{"formula": "Al₃Ti", "sg": "#139", "case": "unsupported Ø 1.06 nm nanowire with [001] axial orientation, made, D0₂₂ phase, 48 atoms per 1D unit cell, Al₃₆Ti₁₂", "xc": "r²SCAN", "remark": "partly reconstructed from the ideal cut; magnetic here, unlike the bulk, perhaps spuriously", "mean change in bond length on relaxing from the ideal cut [%]": 2.2, "largest distance between nuclei across the wire [Å]": 9.5}